{"formula": "trigonal WSSe", "sg": "P-3m1", "case": "sheet, 4 layers", "xc": "r²SCAN+D3(BJ)", "cleavage energy [J/m2]": 0.49}
{"formula": "HfSSe", "sg": "Cm", "case": "sheet, 2 layers", "xc": "r²SCAN+D3(BJ)", "cleavage energy [J/m2]": 0.33}